{"compound": "monoclinic Y2GeSi", "space_group": "P21/m, no. 11", "method": "r2SCAN meta-GGA", "n(Y 4d) per atom summed over filled states": 2.2, "centre of gravity of the occupied Y 4d states with respect to the Fermi energy [eV]": -2.14, "n(Ge 4s) per atom summed over filled states": 1.3, "centre of gravity of the occupied Ge 4s states with respect to the Fermi energy [eV]": -8.99, "n(Ge 4p) per atom summed over filled states": 3.0, "centre of gravity of the occupied Ge 4p states with respect to the Fermi energy [eV]": -2.98}
{"compound": "monoclinic Na2SrMg(PO4)2", "space_group": "C2/c, no. 15", "method": "r2SCAN meta-GGA", "n(P 3p) per atom summed over filled states": 1.0, "centre of gravity of the occupied P 3p states with respect to the top of the valence band [eV]": -4.79, "n(O 2p) per atom summed over filled states": 5.2, "centre of gravity of the occupied O 2p states with respect to the top of the valence band [eV]": -2.48}